| Formula | Functional | TS F···H distance (bond cleavage) [Å] | Absolute value of the transition-state imaginary frequency, frozen slab [cm-1] | net QTAIM charge on the adsorbate in the transition state [e] | ZPE(TS) − ZPE(reactant state) [eV] |
|---|---|---|---|---|---|
| the reaction HF* → F* + H* on Al-terminated Al3Ti(110) | rev-vdW-DF2 | 1.11 | 530 | -0.53 | -0.10 |
| the reaction HF* → F* + H* on Rh(111) | rev-vdW-DF2 | 1.39 | 753 | -0.38 | -0.14 |